Calculated properties

r2SCAN with independent particles and HSE06's gap, at 589 nm gives CaSnO₃ [Pnma, No. 62] a refractive-index anisotropy Δn at 589 nm (when below the direct energy gap) of 0.011 and an index of refraction at λ = 589 nm (if hν is below the direct bandgap) of 1.95.